Q: What does rev-vdW-DF2 give for Ni(CH2CHCH2)2 adsorbed on Ni-terminated δ-Ni2Si(100) (axes b < a < c) precovered with 6.7 CH3 per nm² (1.05 nm² cell)?
A: The longest Ni-C bond length within the adsorbate is 2.02 Å and the longest C-C bond length within the adsorbate is 1.42 Å.

Q: What does rev-vdW-DF2 give for Ni(acac)2 adsorbed on Al/Ni-terminated NiAl(110) precovered with 1.2 acac per nm² (1.64 nm² cell, acac: acetylacetonate)?
A: The longest Ni-C bond length within the adsorbate is 2.11 Å.